Computed values

Q: What does r2SCAN+U give for CoPtSbO6 in P-31c?
A: The resistivity times mean free path along worst axis is 42.6 ×10⁻¹⁶ Ω m² and the spin polarisation of current is -100 %.

Q: What does DFT (r2SCAN) give for Ti2MoAl in P4/mmm?
A: The resistivity times mean free path along worst axis is 17.7 ×10⁻¹⁶ Ω m².

Q: What does DFT (r2SCAN) give for ScAg2Al in P63/mmc?
A: The resistivity times mean free path along worst axis is 18.1 ×10⁻¹⁶ Ω m².

Task: estimate the r2SCAN+rVV10 result for Co3Sr2 in P-3m1.
Answer: resistivity times mean free path along worst axis 113 ×10⁻¹⁶ Ω m²

Q: What does DFT (r2SCAN) give for GaIn2Ag2 in C2/m?
A: The resistivity times mean free path along worst axis is 12.3 ×10⁻¹⁶ Ω m².

Q: What does DFT (r2SCAN) give for Mg2Ir5ZnP2 in P4/mbm?
A: The resistivity times mean free path along worst axis is 34.6 ×10⁻¹⁶ Ω m².

Task: estimate the DFT (r2SCAN) result for NiLaAs in I41md.
Answer: resistivity times mean free path along worst axis 67.1 ×10⁻¹⁶ Ω m²

Q: What does DFT (r2SCAN) give for CaCo2B2 in I4/mmm?
A: The resistivity times mean free path along worst axis is 66.0 ×10⁻¹⁶ Ω m².

Task: estimate the DFT (r2SCAN) result for Al5Ir6Mg in Immm.
Answer: resistivity times mean free path along worst axis 23.1 ×10⁻¹⁶ Ω m²

Task: estimate the DFT (r2SCAN) result for FeYSi2 in P21/m.
Answer: resistivity times mean free path along worst axis 42.8 ×10⁻¹⁶ Ω m²

Q: What does DFT (r2SCAN) give for Hf4AlC2P in P-6m2?
A: The resistivity times mean free path along worst axis is 92.2 ×10⁻¹⁶ Ω m².

Task: estimate the DFT (r2SCAN) result for Cu4NiSc5 in P4/mmm.
Answer: resistivity times mean free path along worst axis 14.4 ×10⁻¹⁶ Ω m²

Task: estimate the DFT (r2SCAN) result for AlGaPd4Sc2 in P4/mmm.
Answer: resistivity times mean free path along worst axis 10.2 ×10⁻¹⁶ Ω m²

Task: estimate the DFT (r2SCAN) result for Hf3Mo2Au in P4/mmm.
Answer: resistivity times mean free path along worst axis 19.7 ×10⁻¹⁶ Ω m²

Task: estimate the DFT (r2SCAN) result for GaCo2Mg2 in Immm.
Answer: resistivity times mean free path along worst axis 33.9 ×10⁻¹⁶ Ω m²

Q: What does r2SCAN+rVV10 give for Ga2K3Sb2 in Immm?
A: The resistivity times mean free path along worst axis is 875 ×10⁻¹⁶ Ω m².